First-principles data

* O interstitial near the amorphous HfO₂/amorphous In₃GaZn₂O₈ interface, at a depth of 4.3 Å in amorphous In₃GaZn₂O₈ from interface 2, first shell of 2 In + 2 Zn for defect charge +2 and 3 In + 1 Zn for -2: HSE06 (remark: one site in one model; the glass itself may hold the carrier; the defect moves or rebonds away from this site; its depth differs with its charge; this method missed its lab check) (+2/+1) charge transition level above the VBM of amorphous In₃GaZn₂O₈ 0.70 eV, energy from the +2/+1 transition level up to the amorphous In₃GaZn₂O₈ CBM 1.57 eV, (+2/+1) charge transition level above the VBM of amorphous HfO₂ 0.83 eV, energy from the +2/+1 transition level up to the amorphous HfO₂ CBM 4.72 eV